Task: estimate the AM05 result for Cr2N (space group P-31m).
Answer: site-resolved spin magnetic moment of Cr 0.00 μB

As measured, Sb2Se3 (Pnma) has an electronic permittivity of 13.7 (in the basal plane).
Q: What does DFT (PBE) give for antimonselite (antimony selenide)?
A: The electronic part of the relative permittivity (ε_el) is 15.5.